First-principles data

Calculations on K2NaPaBr8 (P2/m) with r2SCAN+rVV10 yield a mean atomic volume of 37.4 Å^3/atom.